amorphous HfO₂ surface with OH at an areal density of 6.7 nm⁻², surface Hf atom (bonded to 6 O, and to N of the adsorbate; 1.4 Å below the adsorbate-free surface's top heavy atom) beside intact adsorbed Sn(NMe2)4, surface concentration Γ = 0.84 nm⁻² by r²SCAN ΔSCF on r²SCAN+rVV10 geometries (remark: its lab check passed, but had no case like this; one small patch, and a learned potential made the glass; at best metastable, as a reacted form is lower; a bond of the surface opens; less sure for a transition metal in a compound) -> core-level Hf 4f7/2 binding-energy shift (relative to the substrate's own line) 0.56 eV, initial-state part of the Hf 4f7/2 shift (relative to the substrate's own line) 0.44 eV, final-state (screening) part of the Hf 4f7/2 shift (relative to the substrate's own line) 0.12 eV